Calculated properties

According to r²SCAN, akimotoite (magnesium metasilicate) (R-3, rhombohedral) (+2.25% shear strain between [11-20] and [0001]) has a softest optical mode frequency at q = 0 (negative if unstable) of 287.1 cm^-1.